CaH4KRb (space group I4mm), +1.8% shear strain between [001] and [100]; r2SCAN meta-GGA; lowest optical phonon frequency at Γ (imaginary shown as negative): 67.08 cm⁻¹; mean clamped-ion dielectric constant: 2.761; long-wavelength index of refraction (isotropic average): 1.662
Ba2AgO3 (space group Immm); HSE06 hybrid DFT; lowest optical phonon frequency at Γ (imaginary shown as negative): 81.36 cm⁻¹
K2LaO4Y (space group P2/m); r2SCAN meta-GGA; lowest optical phonon frequency at Γ (imaginary shown as negative): 86.83 cm⁻¹; mean clamped-ion dielectric constant: 3.414; long-wavelength index of refraction (isotropic average): 1.848
Mg3O4Zn (space group Pmmm); DFT (PBEsol); lowest optical phonon frequency at Γ (imaginary shown as negative): 150.6 cm⁻¹; Tr(κL)/3 at 300 K: 18.29 W m-1 K-1; direction-averaged lattice contribution to the thermal conductivity at 300 K with every element isotopically pure: 18.90 W m-1 K-1
Br4Cl2CsLiSn (space group C2), -1% biaxial strain in the (001) plane; HSE06 hybrid DFT; lowest optical phonon frequency at Γ (imaginary shown as negative): 26.39 cm⁻¹
Cu2K2SeTe (space group P-6m2); DFT (PBEsol); lowest optical phonon frequency at Γ (imaginary shown as negative): 50.35 cm⁻¹
LiLu2TaO6 (space group P21/c), on the lattice of LiLa2TaO6; r2SCAN meta-GGA; lowest optical phonon frequency at Γ (imaginary shown as negative): -76.99 cm⁻¹; mean clamped-ion dielectric constant: 4.029; long-wavelength index of refraction (isotropic average): 2.007
AsIn6P5 (space group Pmm2); PET-OMAD-S (machine-learned potential); lowest optical phonon frequency at Γ (imaginary shown as negative): 45.12 cm⁻¹; Tr(κL)/3 at 300 K: 30.53 W m-1 K-1; direction-averaged lattice contribution to the thermal conductivity at 300 K with every element isotopically pure: 30.66 W m-1 K-1
Co2CuTi3 (space group P4/mmm), +3% biaxial strain in the (001) plane, other dimensions held; PET-OMat-S (machine-learned potential); lowest optical phonon frequency at Γ (imaginary shown as negative): 73.80 cm⁻¹
Mo3Se7TaTe (space group P3m1); rVV10; lowest optical phonon frequency at Γ (imaginary shown as negative): 14.66 cm⁻¹
Al2In4P3Sb3 (space group P3m1); r2SCAN meta-GGA; lowest optical phonon frequency at Γ (imaginary shown as negative): 27.93 cm⁻¹
RbBrF (space group I4/mmm), on the lattice of RbIF; DFT (PBEsol); lowest optical phonon frequency at Γ (imaginary shown as negative): 32.60 cm⁻¹
KLiMgTe2 (space group P3m1); HSE06 hybrid DFT; lowest optical phonon frequency at Γ (imaginary shown as negative): 56.33 cm⁻¹
AuPd (space group I4_1/amd), on the lattice of AuCu; PET-MAD-S 1.6 (machine-learned potential); lowest optical phonon frequency at Γ (imaginary shown as negative): 126.6 cm⁻¹
MgLaCu2 (space group Fm-3m); optB88-vdW; lowest optical phonon frequency at Γ (imaginary shown as negative): 49.66 cm⁻¹
NiAs-type AlP (space group P63/mmc), at 2 GPa; MACE-MPA-0 (machine-learned potential); lowest optical phonon frequency at Γ (imaginary shown as negative): 162.2 cm⁻¹
FrI4K3 (space group Cmmm); rev-vdW-DF2; lowest optical phonon frequency at Γ (imaginary shown as negative): 23.18 cm⁻¹
AsSc2Te (space group P6_3/mmc); optB88-vdW; lowest optical phonon frequency at Γ (imaginary shown as negative): 81.55 cm⁻¹
BrCl3CsMgRb (space group I4mm), +1% biaxial strain in the (001) plane; HSE06 hybrid DFT; lowest optical phonon frequency at Γ (imaginary shown as negative): 45.41 cm⁻¹
B4InN5 (space group I-4m2); SG4; lowest optical phonon frequency at Γ (imaginary shown as negative): 126.5 cm⁻¹
TiRu2RhAl2 (space group Cmmm); DFT (PBEsol); lowest optical phonon frequency at Γ (imaginary shown as negative): 136.1 cm⁻¹; total EPC strength λ: 0.170; electron mean free path λ (300 K): 18.84 nm
GaInTe2 (space group R3m); HSE06+D3(BJ); lowest optical phonon frequency at Γ (imaginary shown as negative): 22.62 cm⁻¹
C6PbSi5 (space group Pmm2); r2SCAN meta-GGA; lowest optical phonon frequency at Γ (imaginary shown as negative): 112.9 cm⁻¹; Tr(κL)/3 at 300 K: 119.5 W m-1 K-1; direction-averaged lattice contribution to the thermal conductivity at 300 K with every element isotopically pure: 128.8 W m-1 K-1
Fe5Li (space group P4/mmm); DFT (PBEsol) (remark: doubtful); lowest optical phonon frequency at Γ (imaginary shown as negative): 84.57 cm⁻¹